| Formula | System | Theory | Remark | Relative energy of substitutional B, referenced to the most stable B state there [eV] | Relative energy of interstitial B, referenced to the most stable B state there [eV] |
|---|---|---|---|---|---|
| B diffusion along the coincidence interface of Ru(0001) with Si-terminated 3C-SiC(111) | matched at 4:3 surface cells, rotated by 30°, SiC strained by 1.4% and 1.4% | GGA-PBEsol | the same calculation in r2SCAN missed its lab check; an idealized interface | 1.58 | 0.00 |